formula	space group	method	Debye temperature Θ_D from the average sound velocity [K]
ordered Ba0.25Ca0.75Se	P63/mmc	PBEsol	286.9
LaScS2	P4/mmm	HISS	351.5